Simulation summary

When a (11-21)-oriented YNiSn surface (space group P-62m) (top layer 2 Ni, then 2 Y) is calculated with r²SCAN, the workfunction is 3.49 eV.